Computed values

TaNb6W (P4/mmm) by r2SCAN meta-GGA => G-modulus 33.7 GPa, elastic modulus 95.6 GPa, Poisson's ratio 0.42, ρ 10.8 g/cc, modulus of hydrostatic compression 192 GPa, universal anisotropic index 1.4
cubic Hf3ZrO (No. 221) by r2SCAN meta-GGA => G-modulus 77.8 GPa, elastic modulus 197 GPa, Poisson's ratio 0.26, ρ 11.6 g/cc, modulus of hydrostatic compression 139 GPa, universal anisotropic index 0.47